Computed values

crystal  symmetry  system  method  remark  result
cubic BaZrO3  Pm-3m  +3% shear strain between [110] and [001]  rigid-ion Morse (force field)  -  E<sub>strained</sub> − E<sub>unstrained</sub> 3.438 meV per atom; shear stress σ<sub>s</sub> 2.486 GPa
MnP-type nickel monogermanide  -  +1% uniaxial strain along [001]  PET-OMAD-S (machine-learned potential)  -  E<sub>strained</sub> − E<sub>unstrained</sub> 0.439 meV per atom; σ<sub>uniaxial</sub> (tensile > 0) 1.043 GPa
Li2TlAlSe4  I-4  -1% biaxial strain in the (001) plane  PET-OMAD-S (machine-learned potential)  -  E<sub>strained</sub> − E<sub>unstrained</sub> 0.528 meV per atom; average in-plane normal stress (+ tensile, − compressive) -0.350 GPa
KCsSb<sub>2</sub>SSe<sub>3</sub>  #1  -2.25% biaxial strain in the (001) plane, other dimensions held  SevenNet-0 (machine-learned potential)  -  E<sub>strained</sub> − E<sub>unstrained</sub> 2.215 meV per atom; average in-plane normal stress (+ tensile, − compressive) -0.423 GPa
lead dichloride  #11  +1.5% biaxial strain in the (100) plane  DFT (r2SCAN)  -  E<sub>strained</sub> − E<sub>unstrained</sub> 1.312 meV per atom; average in-plane normal stress (+ tensile, − compressive) 0.451 GPa
Au<sub>2</sub>ScYGe<sub>2</sub>  #156  +0.8% biaxial strain in the (0001) plane  rev-vdW-DF2  -  E<sub>strained</sub> − E<sub>unstrained</sub> 1.771 meV per atom; average in-plane normal stress (+ tensile, − compressive) 1.837 GPa
beta-Ga2O3  C2/m  +1% biaxial strain in the (001) plane  DFT (r2SCAN)  -  E<sub>strained</sub> − E<sub>unstrained</sub> 2.333 meV per atom; average in-plane normal stress (+ tensile, − compressive) 3.550 GPa
wurtzite cadmium(II) selenide  #186  -0.75% uniaxial strain along [11-20]  DFT (PBEsol)  -  E<sub>strained</sub> − E<sub>unstrained</sub> 0.212 meV per atom; σ<sub>uniaxial</sub> (tensile > 0) -0.322 GPa
hexagonal La2O3  P-3m1  +3% uniaxial strain along [11-20], other dimensions held  MS1  -  E<sub>strained</sub> − E<sub>unstrained</sub> 8.400 meV per atom; σ<sub>uniaxial</sub> (tensile > 0) 5.618 GPa
Hf<sub>2</sub>PbCaO<sub>6</sub>  #44  +2% biaxial strain in the (100) plane  DFT (PBEsol)  -  E<sub>strained</sub> − E<sub>unstrained</sub> 10.39 meV per atom; average in-plane normal stress (+ tensile, − compressive) 6.096 GPa
Mo<sub>2</sub>W<sub>2</sub>S<sub>7</sub>Se  #156  -1.5% biaxial strain in the (0001) plane  GFN1-xTB (tight binding)  doubtful: it relaxed to a cell whose proportions differ from the given one's by over 8%  E<sub>strained</sub> − E<sub>unstrained</sub> 5.243 meV per atom; average in-plane normal stress (+ tensile, − compressive) -3.279 GPa
pyrochlore scandium pyrosilicate  #227  -1% biaxial strain in the (111) plane  MACE-MPA-0 (machine-learned potential)  -  E<sub>strained</sub> − E<sub>unstrained</sub> 2.420 meV per atom; average in-plane normal stress (+ tensile, − compressive) -4.212 GPa
orthorhombic stannous sulfide  #62  -1% uniaxial strain along [001]  DFT (PBEsol)  doubtful: it relaxed to a cell whose proportions differ from the given one's by over 8%  E<sub>strained</sub> − E<sub>unstrained</sub> 0.191 meV per atom; σ<sub>uniaxial</sub> (tensile > 0) -0.271 GPa
Al<sub>2</sub>In<sub>2</sub>As<sub>3</sub>Sb  #160  +2% uniaxial strain along [1-100]  rev-vdW-DF2  -  E<sub>strained</sub> − E<sub>unstrained</sub> 1.989 meV per atom; σ<sub>uniaxial</sub> (tensile > 0) 1.296 GPa
AlBN2  Pmc21  -1% biaxial strain in the (001) plane  CHGNet 0.3.0 (machine-learned potential)  -  E<sub>strained</sub> − E<sub>unstrained</sub> 2.138 meV per atom; average in-plane normal stress (+ tensile, − compressive) -4.026 GPa
SnTiS<sub>4</sub>  #156  -3% biaxial strain in the (0001) plane  DFT-LDA  -  E<sub>strained</sub> − E<sub>unstrained</sub> 20.66 meV per atom; average in-plane normal stress (+ tensile, − compressive) -5.593 GPa
Mg<sub>2</sub>SrN<sub>2</sub>  #164  -1% biaxial strain in the (0001) plane  DFT (PBEsol)  -  E<sub>strained</sub> − E<sub>unstrained</sub> 2.045 meV per atom; average in-plane normal stress (+ tensile, − compressive) -2.267 GPa
AlYN<sub>2</sub>  #156  +1.5% uniaxial strain along [1-100]  DFT (r2SCAN)  -  E<sub>strained</sub> − E<sub>unstrained</sub> 1.280 meV per atom; σ<sub>uniaxial</sub> (tensile > 0) 1.967 GPa
Cs2O8IBr  I-4m2  +1% biaxial strain in the (001) plane  DFT (r2SCAN)  -  E<sub>strained</sub> − E<sub>unstrained</sub> 0.396 meV per atom; average in-plane normal stress (+ tensile, − compressive) 0.295 GPa
Li<sub>4</sub>Cl<sub>3</sub>Br  #221  +1.2% biaxial strain in the (001) plane  PET-OMat-S (machine-learned potential)  -  E<sub>strained</sub> − E<sub>unstrained</sub> 0.788 meV per atom; average in-plane normal stress (+ tensile, − compressive) 0.561 GPa
TaAs  I41md  +3% shear strain between [001] and [110]  hybrid DFT (HSE06)  -  E<sub>strained</sub> − E<sub>unstrained</sub> 4.082 meV per atom; shear stress σ<sub>s</sub> 2.738 GPa
Sn<sub>2</sub>CdAs<sub>2</sub>  #166  +4.5% shear strain between [11-20] and [1-100]  SevenNet-0 (machine-learned potential)  -  E<sub>strained</sub> − E<sub>unstrained</sub> 2.414 meV per atom; shear stress σ<sub>s</sub> 0.726 GPa
beta-cristobalite silicon(IV) oxide  #122  +1.5% biaxial strain in the (100) plane  Tersoff (force field)  -  E<sub>strained</sub> − E<sub>unstrained</sub> 3.223 meV per atom; average in-plane normal stress (+ tensile, − compressive) 2.153 GPa
1T-SnSe2  P-3m1  +2.25% shear strain between [11-20] and [0001]  r2SCAN+D3(BJ)  -  E<sub>strained</sub> − E<sub>unstrained</sub> 0.374 meV per atom; shear stress σ<sub>s</sub> 0.202 GPa
4H-zinc(II) sulfide  #186  +4.5% shear strain between [1-100] and [11-20]  MACE-MPA-0+D3(BJ) (machine-learned potential)  -  E<sub>strained</sub> − E<sub>unstrained</sub> 3.590 meV per atom; shear stress σ<sub>s</sub> 1.314 GPa
FeEu<sub>2</sub>H<sub>6</sub>  #225  +1% biaxial strain in the (001) plane, other dimensions held  MACE-MPA-0 (machine-learned potential)  -  E<sub>strained</sub> − E<sub>unstrained</sub> 1.085 meV per atom; average in-plane normal stress (+ tensile, − compressive) 1.616 GPa
GaIn<sub>3</sub>Se<sub>2</sub>S<sub>2</sub>  #160  -1.5% uniaxial strain along [11-20]  r2SCAN+D3(BJ)  -  E<sub>strained</sub> − E<sub>unstrained</sub> 1.403 meV per atom; σ<sub>uniaxial</sub> (tensile > 0) -1.133 GPa
Rb<sub>2</sub>SeCl<sub>4</sub>IBr  #107  +2.4% biaxial strain in the (110) plane  PET-OMat-S (machine-learned potential)  -  E<sub>strained</sub> − E<sub>unstrained</sub> 1.584 meV per atom; average in-plane normal stress (+ tensile, − compressive) 0.287 GPa
RbBrF<sub>2</sub>  #194  +2% biaxial strain in the (0001) plane, other dimensions held  DFT-LDA  -  E<sub>strained</sub> − E<sub>unstrained</sub> 2.743 meV per atom; average in-plane normal stress (+ tensile, − compressive) 0.851 GPa
PbN3Cl  P21/m  +2.4% axial strain in the [001] direction  DFT (r2SCAN)  -  E<sub>strained</sub> − E<sub>unstrained</sub> 1.018 meV per atom; σ<sub>uniaxial</sub> (tensile > 0) 0.766 GPa
In4GaP5  I-4  -4.5% uniaxial strain along [100]  DFT (r2SCAN)  -  E<sub>strained</sub> − E<sub>unstrained</sub> 11.57 meV per atom; σ<sub>uniaxial</sub> (tensile > 0) -3.188 GPa
bismuth trisulfide  #167  +1.6% uniaxial strain along [0001]  AM05  -  E<sub>strained</sub> − E<sub>unstrained</sub> 0.630 meV per atom; σ<sub>uniaxial</sub> (tensile > 0) 0.470 GPa